## the gas-phase reaction SnEt4 → SnHEt3 + C2H4
r2SCAN-D4//PBE0-D3(BJ) results
remark: not checked against measurements
enthalpy of activation at 298 K (one step): 291.0 kJ/mol